Simulation summary

CsHSe3 (P2_1, No. 4) was studied in PBEsol, where its conduction-band effective mass equals 0.70 m₀. MgYPdAu (F-43m, No. 216) was studied in HSE06 (remark: doubtful: it includes the strain energy of another functional's geometry), where its E_f equals -0.85 eV atom⁻¹. VSe2 (P42/mnm) was studied in r²SCAN (remark: doubtful: it relaxed to a cell whose proportions differ from the given one's by over 8%), where its density of states N(E) averaged over approximately E_F ± 0.2 eV equals 0.586 states/eV per atom, its electron spin polarization in an energy window around E_F equals 82.82 % and its largest local magnetic moment (spin contribution) equals 1.716 μ_B. PbSnSeS (C2/m, No. 12) was studied in HSE06, where its volume equals 26.9 Å3/atom. Within optB86b-vdW, wurtzite CdSe (P63mc) (-1.5% biaxial strain in the (0001) plane, other dimensions held) is found to have an E(ε) − E(0) of 5.168 meV atom⁻¹ and an average in-plane normal stress (+ tensile, − compressive) of -1.743 GPa. Within DD-r2SCANH, wurtzite cadmium sulfide (P6_3mc, No. 186) (uniaxial [0001] strain of +2%) is found to have a calculated lowest direct band-gap energy E_dir of 2.475 eV. In experiments on unstrained CdS (wurtzite, P63mc), the band gap is 2.5 eV (bulk). HfZr2S6 (P-31m) was studied in rVV10, where its volume equals 23.0 Å3/atom. NaMoTl2F6 (Fm-3m, No. 225) was studied in MVS, where its net spin moment equals 0.30 μB/atom.